DFT results

Compound  Symmetry  System  Theory  Remark  Result
Hf2Mg3  R-3m, no. 166  tungsten-on-hafnium substitution, 1 out of 14  LDA  -  density of states within about 0.4 eV of the Fermi level 0.699 states/eV per atom
K2RbSbBr6  R3, no. 146  -  HSE06  -  theoretical widest gap near the Fermi level 3.907 eV; theoretical gap between filled and empty levels 3.907 eV
V2FePt3  Cmmm  (010) surface, 11.3 Å film  r2SCAN  not the ground state; doubtful: the run may have ended in a false, metastable or unconverged electronic or spin state  surface energy 2.63 J/m2
BiCrS3  P-1  Ti substituting for Bi, 1 in 6  rVV10  -  net spin moment of the cell 19 μB; largest spin moment on one atom 2.969 μB